At the optB88-vdW level, VN [P63mc, #186] (cell parameters taken from AlN) shows a density of states within about 0.2 eV of the Fermi level of 0.878 states/eV per atom and a mean Fermi velocity of 3.006 10⁵ m/s.

At the DFT (PBEsol) level, TaNbO5 [P2/m, #10] (-1.5% uniaxial deformation along [010]) shows an energy relative to the unstrained cell of 1.960 meV/atom and a uniaxial stress, positive in tension of -1.905 GPa.